Simulation summary

According to transition-state theory on r2SCAN+rVV10 (no better than guessing on published processes), the initial uptake of tricarbonyl(trimethylenemethane)ruthenium after the inhibitor acetylacetone (enol) (100 Pa; a layer with a one-molecule gap in each cell wherever it stays) on model native CuO_x surface (Cu2O(100), 5.6 bridge-bonded OH per nm²) relative to an amorphous SiO2 surface (4.1 OH per nm²) (precursor at 10 Pa) (remark: this method missed its lab check on sticking probabilities; first steps on ideal surfaces, not a film's selectivity; one patch of a glass that a learned potential made; the limits are for a further step that takes 1 s or no time; the reference surface relaxed to a lower form; the slab has a lower form; this approach missed its lab check on selectivity; uptake on oxidised Cu is rough) has a lower bound of log10 of the oxidized-Cu-to-SiO2 uptake-rate ratio at 150 °C of -8.1, a lower bound of log10 of the oxidized-Cu-to-SiO2 uptake-rate ratio at 250 °C of -6.8, a lower bound of log10 of the oxidized-Cu-to-SiO2 uptake-rate ratio at 350 °C of -5.6, a log10(rox-Cu/r_SiO2) upper bound (150 °C) of -3.7, a log10(rox-Cu/r_SiO2) upper bound (250 °C) of -1.4 and a log10(rox-Cu/r_SiO2) upper bound (350 °C) of 1.0.